DFT results

[r2SCAN + spin-orbit coupling] tetragonal Co8Al in I4/mmm, tetragonal: orbital magnetic moment of aluminum with spins along c = -0.002 μB, Al orbital moment for magnetization along the a axis = -0.002 μB
[r2SCAN + spin-orbit coupling] rhombohedral FePt2Al4 in R-3m, rhombohedral: Fe orbital moment for magnetization along the a axis = 0.080 μB, Pt orbital moment for magnetization along the a axis = 0.005 μB, Fe orbital magnetic moment (spin quantization axis along [0.50 1 0.23]) = 0.073 μB, Pt orbital magnetic moment (spin quantization axis along [0.50 1 0.23]) = 0.004 μB
[r2SCAN + spin-orbit coupling] tetragonal Hf2MnAu in P4/mmm, tetragonal: orbital magnetic moment of hafnium with spins along c = -0.057 μB, Hf orbital moment for magnetization along the a axis = -0.047 μB
[r2SCAN + spin-orbit coupling] tetragonal Zr2FeCoIr2Al2 in P-4m2, tetragonal: orbital magnetic moment of cobalt with spins along c = 0.033 μB, Co orbital moment for magnetization along the a axis = 0.030 μB